DFT results

The reaction [C5H14NSi]* + Hf(NMe2)4 → NMe2* + [C5H14NSi]Hf(NMe2)3* (Hf(NMe2)4 = tetrakis(dimethylamido)hafnium) at a full inhibitor layer of (dimethylamino)trimethylsilane (bound by SiMe3(NMe2) → SiC5H14N* + ½ H2; 1.9 per nm²) on bare Ru(0001) (1.57 nm² cell) was studied in r2SCAN+rVV10 (remark: not checked against measurements; from a constrained structure, not a true saddle), where its apparent barrier (transition state vs. separated reactants) equals 1.30 eV and its activation barrier from the adsorbed state equals 2.00 eV. Within B2GP-PLYP-D3(BJ)//ωB97X-D3(BJ), the O⁻ + CrOF⁺ ion-pair channel of gas-phase CrO$_{2}$F under electron impact (remark: not checked against measurements; spin-contaminated) is found to have a thermochemical threshold E$_{th}$(0 K) of 11.80 eV.